At the r²SCAN+rVV10 level, triclinic C11H7NO2 (P-1) shows an average net Bader charge per H atom of 0.10 e. According to r²SCAN+rVV10, Na3BiNp2Se6 (C2/m) has an average net Bader charge per Na atom of 0.86 e, an average net Bader charge per Bi atom of 1.19 e, an average net Bader charge per Np atom of 1.79 e and an average net Bader charge per Se atom of -1.22 e. At the r²SCAN level, tetragonal W2Al5 (P4/mbm) shows an average net Bader charge per W atom of -2.46 e and an average net Bader charge per Al atom of 0.98 e. At the r²SCAN+rVV10 level, tetragonal PuNI (P4/nmm) shows an average net Bader charge per Pu atom of 2.03 e, an average net Bader charge per N atom of -1.43 e and an average net Bader charge per I atom of -0.59 e.